{"formula": "trigonal RaAs2O6", "sg": "No. 162", "xc": "HSE06", "computed band gap [eV]": 5.2}
{"formula": "MnCo5Ga2", "sg": "I4/mmm", "case": "-1% biaxial strain in the (110) plane", "xc": "PBEsol", "strain normal to the (110) plane [%]": 1.444}
{"formula": "V3Co2Pt", "sg": "P4/mmm", "xc": "PBEsol", "lowest optical phonon at the zone centre (negative if imaginary) [cm⁻¹]": 88.57}
{"formula": "tetragonal Sr2Ti2As2OF2", "sg": "No. 139", "xc": "SevenNet-l3i5 (machine-learned potential)", "volume [Å³/atom]": 18}
{"formula": "ZrHfS3Se", "sg": "Cm", "xc": "r²SCAN+D3(BJ)", "volume [Å³/atom]": 23}
{"formula": "O3-NaCoO2", "sg": "No. 166", "xc": "LDA", "mean electron mass [m_e]": 1.04}
{"formula": "triclinic BaAg2TiTeS2Se", "sg": "No. 1", "xc": "SevenNet-l3i5 (machine-learned potential)", "remark": "without LO-TO splitting", "top optical phonon [cm-1]": 399}
{"formula": "tetragonal ordered Zr0.5Ti0.5GeO4", "sg": "No. 82", "xc": "HSE06", "computed band gap [eV]": 4.4}